DFT results

DD-r2SCANH with spin-orbit coupling run on rhombohedral TiHfCa2O6 (space group R3) finished: excess of the least direct gap over the band gap by DD-r2SCANH = 0.05 eV
DD-r2SCANH run on antifluorite Li2O finished: excess of the least direct gap over the band gap by DD-r2SCANH = 0.53 eV
DD-r2SCANH with spin-orbit coupling run on monoclinic PaCu2RbS4 (space group C2/m) finished: excess of the least direct gap over the band gap by DD-r2SCANH = 0.22 eV
DD-r2SCANH with spin-orbit coupling run on HfW2N4 (space group Pbcn) finished: excess of the least direct gap over the band gap by DD-r2SCANH = 0.32 eV